BeIn₂Br₄ in P2₁/m | r2SCAN+rVV10 | m_e* 0.47 m_e
TlAs4O6I in P6/mmm | r2SCAN+rVV10 | m_e* 0.61 m_e
MgCoMn₃O₈ in C2/m | r2SCAN+U | m_e* 1.30 m_e
K4SrPu3O12 in Im-3m | r²SCAN | m_e* 3.30 m_e
RbKNa₂I₄ in P2/m | r2SCAN+rVV10 | m_e* 0.32 m_e
Rb₂Os₃TaO₁₂ in R-3m | r²SCAN | m_e* 9.80 m_e
Pr₂O₂(CO₃) in Cmcm | r²SCAN | m_e* 0.99 m_e
K₂Y₂NpSe₆ in C2/m | r2SCAN+rVV10 | m_e* 4.90 m_e
V₄Rh₅Sb₅ in I-4 | r²SCAN | m_e* 1.20 m_e
Cs₂CuCl₅ in I4mm | r2SCAN+rVV10 | m_e* 7.70 m_e
Rb₃InH₆ in Cmc2₁ | r²SCAN | m_e* 0.73 m_e
Rb₅InPb₈ in R-3m | r²SCAN | m_e* 0.28 m_e
AgSbOS in Pbcm | r²SCAN | m_e* 0.65 m_e
GeSi₇O₁₆ in P3₁21 | r²SCAN | m_e* 0.58 m_e
FrNaS in P4/nmm | r2SCAN+rVV10 | m_e* 0.25 m_e
RbC₄N₅ in P2₁/c | r²SCAN | m_e* 8.40 m_e